Within DFT-PBEsol, HfFe6Ge6 (P6/mmm, hexagonal) (ε_biax = -1.6% in the (10-10) plane) is found to have a net moment of 0.57 μB/atom.

Within DFT-PBEsol, SmCo3B2 (P6/mmm, hexagonal) (uniaxially strained by -3.6% along [0001]) (remark: doubtful) is found to have a net moment of 0.94 μB/atom. In experiments on unstrained SmCo3B2 (P6/mmm), the saturation moment per atom is 0.0297 μB.

Within DFT-PBEsol, Sr3Fe2O4Br2 (I4/mmm, tetragonal) (at the lattice parameters of Sr3Fe2O4Cl2) is found to have a net moment of 0.59 μB/atom.

Within DFT (r2SCAN), Mn3FeCo2Ni6 (Pmm2, orthorhombic) (ε_biax = -2% in the (001) plane) (remark: doubtful: it relaxed to a cell whose proportions differ from the given one's by over 8%) is found to have a net moment of 1.81 μB/atom.

VPt2S2Se4 (P3m1, trigonal) (ferromagnetically ordered) was studied in rev-vdW-DF2, where its net moment equals 0.13 μB/atom.

RbDyO2 (R-3m) was studied in hybrid DFT (HSE06), where its net moment equals 1.25 μB/atom.

Within PBEsol+SOC, RhPd3 (Pmmn) (remark: doubtful) is found to have a net moment of 0.00 μB/atom.

CeSF (P4/nmm, tetragonal) was studied in vdW-DF2, where its net moment equals 0.33 μB/atom.